Computed values

When NbAg<sub>3</sub>S<sub>2</sub>TeSe (space group Cm, #8) is calculated with M06-SX, the calculated band-gap energy is 2.36 eV.

When CsLaS<sub>2</sub> (cesium lanthanum sulfide) (space group R-3m, #166) is calculated with PBEsol, the volume per atom is 31.5 Å³/atom.

When Cs2KMoBrF5 (space group I4mm) (-3% biaxial strain in the (001) plane) is calculated with CHGNet 0.3.0+D3(BJ) (machine-learned potential), the volume per atom is 23.0 Å³/atom.

We ran r²SCAN on Mg<sub>3</sub>CdZn<sub>2</sub>Se<sub>6</sub> (magnesium cadmium zinc selenide) (space group P1, #1) and found that its volumetric mass density is 4.295 g/cm^3, its ⟨d<sub>NN</sub>⟩ is 2.503 Å, its cell parameter a is 7.178 Å, its cell parameter along the b axis is 7.199 Å, its c-axis lattice parameter is 7.215 Å and its mean separation ⟨d⟩ between magnesium and its 4 closest neighbors is 2.571 Å.